Simulation summary

Compound; Space group; Case; Theory; Remark; Result
BaLaO₆SrTa; Cm; -; WC; doubtful: the cell and its end members may not have kept one structure; Ba₂LaTaO₆–Sr₂LaTaO₆ mixing energy (C2/m endmembers as reference) 4.601 meV atom⁻¹
Ge₂Ni₃Pd₃Si (101̄0); P6̄2m; 5.4 Å thick film; DFT (r2SCAN); -; WF 4.6 eV
Ag₅LaZn₇ (100); C2; 13.7 Å thick film; DFT (PBEsol); -; DOS within ~0.2 eV of EF 0.492 states/eV per atom
AgRhS₄Sn; Imma; neutral point defect S_{Rh}, 28-site supercell; DFT (r2SCAN); -; "mean radial shift ⟨Δr⟩ of the defect's first neighbours (negative if inward) 0.138 angstrom; maximum host-atom displacement 0.193 angstrom"
MnN₄PZn₂; Fmm2; point defect In_{Zn}, site fraction 1/8; hybrid DFT (HSE06); doubtful; "net spin magnetisation per cell 0.250 μB; maximum site-projected spin moment 4.133 μB"
AuCo₂S₄; I4₁/amd; point defect Mn_{Au}, site fraction 1/4; DFT (r2SCAN); -; ΔE_sub -2.0 eV
AgCu₃Se₈Zn₂Zr₂; C2; -; DFT (PBEsol); -; "energy at which optical absorption first reaches 10 per micrometre 1.736 eV; optical reflectivity at a wavelength of 589 nm 42.21 %; n at 589 nm 4.213; imaginary refractive index (589 nm) 1.409; n at 193 nm 1.899; imaginary refractive index (193 nm) 1.613"
Ga₂In₄P₃Sb₃; P1; neutral point defect V_{In} (site 4 of 4), 36-atom supercell, elemental reference states; PET-OMat-S (machine-learned potential); -; formation energy E_f 1.2 eV
SrNi2F6; P-31m; Cu substituting for Ni, 1 in 6; LDA+U; doubtful; "net spin magnetisation per cell 9 μB; maximum site-projected spin moment 1.763 μB"
AuGaS₂ (010); Cc; 12.6 Å thick film; hybrid DFT (HSE06); -; calculated direct band gap 2.685 eV
Bi₂CsF₇; Cmmm; -; DFT (r2SCAN); -; ΔEf -2.7 eV atom⁻¹
HgI₄SnTl₂ (010); C2/m; 11.6 Å thick film; MACE-MPA-0 (machine-learned potential); -; specific surface energy 0.1 J m⁻²
Co₃Ni; Pmmn; -; DFT (PBEsol); -; cell volume per atom 10 Å3/atom
pyrite-type N₂Pt; -; -; DD-r2SCANH; -; "calculated largest energy gap near the Fermi level 1.938 eV; calculated energy separation between the highest filled and lowest empty states 1.938 eV"
AsCuF₅; C2/c; ultrathin sheet, 1L; rVV10; not the ground state; "directional harmonic mean hole mass ⟨1/mh*⟩⁻¹ 1.588 m_0; maximum site-projected spin moment 0.724 μB"
Se₃V₂; C2/m; ultrathin sheet, 1L; rev-vdW-DF2; -; WF 5.1 eV
Ag₄AlMg₃; R3̄m; neutral point defect Mg_{Al}, 32-site supercell; DFT (r2SCAN); -; "mean radial shift ⟨Δr⟩ of the defect's first neighbours (negative if inward) 0.053 angstrom; maximum host-atom displacement 0.062 angstrom"
Ga₃In₅Se₇Te; Pm; neutral point defect V_{Se} (site 3 of 7), 32-atom supercell, elemental reference states; vdW-DF2; doubtful: it includes the strain energy of another functional's geometry; formation energy E_f 1.3 eV
CoPt₂ (100); I4/mmm; 6.7 Å thick film; EAM (force field); -; specific surface energy 2.6 J m⁻²
HfZn₃Zr₂; P4/mmm; neutral point defect Zr_{Hf}, 24-atom supercell, elemental reference states; hybrid DFT (HSE06); doubtful: it includes the strain energy of another functional's geometry; formation energy E_f -0.2 eV
Cl₁₁N₃P₄; R3; point defect As_{N}, site fraction 1/6; hybrid DFT (HSE06); -; "calculated largest energy gap near the Fermi level 3.329 eV; calculated energy separation between the highest filled and lowest empty states 3.329 eV"
Cd₂PbTe₃; P1; neutral point defect V_{Pb} (site 2 of 2), 36-atom supercell, elemental reference states; DFT-LDA; doubtful: it includes the strain energy of another functional's geometry; formation energy E_f 2.5 eV
As₂HfS₂Zr; C2; neutral point defect V_{Hf}, 30-atom supercell, elemental reference states; DFT (r2SCAN); -; formation energy E_f 6.2 eV
Ba₂GaSn₄Zn₃; P4̄m2; -; r2SCAN+SOC; -; cell volume per atom 26 Å3/atom